compound  symmetry  method  remark  electronic density of states near the Fermi level (within about 0.4 eV) [states/eV per atom]
tetragonal SrRhAg2F8  I-4m2, tetragonal  r2SCAN  doubtful  0.369